{"formula": "amorphous InGaZnO4 of low density (5.53 g/cm³)", "case": "Zn atom (bonded to 4 O; 3.97 Å from the defect) at an O vacancy holding one H (charge +1; as H on metal; the missing O was bonded to 1 In and 2 Zn; nearest metals Zn at 1.5 Å, Zn at 1.6 Å, In at 2.5 Å, Ga at 2.9 Å and Zn at 3.4 Å)", "xc": "LAK on r²SCAN geometries", "remark": "such values missed their lab check; a learned potential made the glass", "⁶⁷Zn quadrupolar coupling constant C_Q [MHz]": 19.7}
{"formula": "HfO₂", "sg": "Pca2₁", "case": "N(O)-V(O) pair, at the global minimum of its migration energy profile", "xc": "PBEsol", "remark": "a rival form or path lies close; not checked against measurements", "lowest of the three principal elastic dipole components, charge +1, Fermi level pinned to the VBM (positive = lattice dilation) [eV]": -4.7, "second-largest principal value of the elastic dipole tensor Pij at q = +1 with the Fermi level at the valence band edge (positive sign for expansion) [eV]": 3.1, "maximum eigenvalue of the elastic dipole tensor Pij for q = +1 and EF = E_VBM (positive = expansive) [eV]": 6.9}
{"formula": "dried a-SiO₂ with strained, exposed Si atoms and 1.4 free OH groups per nm²", "case": "C atom (bonded to 3 H and Si; one of 3 alike) of intact adsorbed trimethyl(pyrrolidino)silane, adsorbed at a surface density of 0.69 × 10¹⁴ per cm²", "xc": "r²SCAN ΔSCF on r²SCAN+rVV10 geometries", "remark": "not checked against measurements; one small patch, and a learned potential made the glass; the surface is metastable, as it has a lower form", "core-level C 1s binding-energy shift (relative to C bonded to 3 H and Si in gaseous SiMe3(NC4H8)) [eV]": 0.87, "initial-state part of the C 1s shift (relative to C bonded to 3 H and Si in gaseous SiMe3(NC4H8)) [eV]": 1.61, "final-state (screening) part of the C 1s shift (relative to C bonded to 3 H and Si in gaseous SiMe3(NC4H8)) [eV]": -0.74}
{"formula": "single Mo adatom at a close-packed step on Mo(110) with 50% Ag in the edge row, at every other site", "xc": "transition-state theory on RPBE with r²SCAN+rVV10's prefactor", "remark": "the same calculation in r2SCAN+rVV10 missed its lab check on barriers; the adatom is metastable, as it's lower once it enters or rearranges the surface; the added element's arrangement is assumed", "hopping rate per path along the step edge, at its foot, at 25 °C [s⁻¹]": 0.069, "hopping rate per path along the step edge, at its foot, at 100 °C [s⁻¹]": 35, "hopping rate per path along the step edge, at its foot, at 250 °C [s⁻¹]": 42000, "hopping rate per path along the step edge, at its foot, at 400 °C [s⁻¹]": 2.2e+06}
{"formula": "4H-SiC", "sg": "P63mc", "case": "Ir on Si's site, 4H polytype, hexagonal (h) Si site, charge +1", "xc": "r2SCAN", "Ir–C interatomic distance (3 closest C neighbours) [angstrom]": 1.98, "radial force constant kr between Ir and each of its 3 nearest C neighbours [eV/Å²]": 11.9, "4th shortest Ir–C interatomic distance [angstrom]": 2.01, "bond-stretching force constant k between Ir and its 4th closest C atom [eV/Å²]": 11.7}
{"formula": "amorphous In-Zn-O with In:Zn = 2:1", "case": "O atom (bonded to 3 In; 2.57 Å from the defect) at interstitial H (charge -1; as H on metal; nearest metals Zn at 1.6 Å, Zn at 1.7 Å, In at 3.0 Å, Zn at 3.3 Å and In at 3.4 Å)", "xc": "r2SCAN", "remark": "not checked against measurements; a learned potential made the glass; usually not the lowest form at this charge; without the cell's charged background, about 0.2 eV higher per unit of positive charge; with the core hole its sign may differ", "initial-state O 1s core-level shift (CLS) from the mean O binding energy in the defect-free film [eV]": -0.18, "initial-state contribution to the O 1s binding energy shift, referenced to the same atom with no defect present [eV]": 0.03}
{"formula": "β-Si₃N₄(0001) (NH₂: 6.0 nm⁻², NH: 6.0 nm⁻²)", "case": "band of the Si-I stretch of I bonded to Si (mixed with the skeletal bend at SiH2 bonded to I and N; one mode per cell) at the reacting site after the step N-H* + SiH2I2 → N-SiH2I* + HI, A_cell = 1.5 nm²", "xc": "PBEsol", "remark": "such values missed their lab check in r2SCAN+rVV10; the product may have lower forms; less sure, as it couples to atoms that were held", "harmonic vibrational frequency [cm-1]": 336}
{"formula": "amorphous In-Ga-Zn-O (In:Ga:Zn = 3:1:1)", "case": "O atom (bonded to 2 In and 1 Zn; 2.57 Å from the defect) at interstitial H (charge -1; as H on metal; nearest metals In at 1.8 Å, Zn at 1.9 Å, Ga at 2.7 Å, In at 2.9 Å and In at 3.3 Å)", "xc": "r2SCAN", "remark": "not checked against measurements; a learned potential made the glass; usually not the lowest form at this charge; without the cell's charged background, about 0.2 eV higher per unit of positive charge; with the core hole its sign may differ", "initial-state O 1s core-level shift (CLS) from the mean O binding energy in the defect-free film [eV]": -0.42, "initial-state contribution to the O 1s binding energy shift, referenced to the same atom with no defect present [eV]": -0.12}
{"formula": "amorphous Al2O3 with 7.2 OH per nm²", "case": "reaction C3H9OSi* + H2O → C3H10OSi + OH* at a full inhibitor layer of (dimethylamino)trimethylsilane (bound by SiMe3(NMe2) + H* → SiC3H9* + C2H7N; 2.7 per nm²), 1.11 nm² cell, gas at 10 Pa", "xc": "transition-state theory on r²SCAN+rVV10", "remark": "this method missed its lab check on layers' densities and losses; one patch of a glass that a learned potential made; other bonds change too; the slab has a lower form", "Arrhenius activation energy for product desorption into the gas phase at 250 °C [eV]": 0.75, "log10 of the pre-exponential of the product desorption step in s⁻¹ at 250 °C": 18.2, "log10 k_des (k_des in s⁻¹) for the gaseous product at 250 °C": 11.0}
{"formula": "HfCl₃(H₂O)₅+ + Cl- = HfCl₄(H₂O)₂ + 3 H₂O (aqueous)", "xc": "r²SCAN-D4/SMD//B3LYP-D4 with 12 explicit outer waters", "remark": "the same calculation in ωB97M-V/SMD missed its lab check; the method's mean absolute error on like measurements is 1.9 log units", "log stability constant (log₁₀ K) at 25 °C": 1.7}
{"formula": "Al₀.₇₅Sc₀.₂₅N (wurtzite), La content 8.33% of cation sites", "case": "single-domain (0001) epitaxial film, +2% biaxial strain, alloy modeled by one Al₃₂Sc₁₂La₄N₄₈ SQS", "xc": "PBEsol", "remark": "the same calculation in r2SCAN+rVV10 missed its lab check", "substrate-clamped piezoelectric constant d33,f in the out-of-plane direction [pm/V]": 17.12}
{"formula": "SnSe₂ monolayer on a polar CuInP₂Se₆ monolayer", "case": "√3×√3 SnSe₂ on the Cu side of the 1×1 polar layer, rotated 30°, polar layer strained to match and polarized toward the interface", "xc": "HSE06-D3(BJ) on r²SCAN+rVV10 geometries", "remark": "not checked against measurements", "out-of-plane electrostatic potential difference Δφ, vacuum above minus below [V]": 0.276}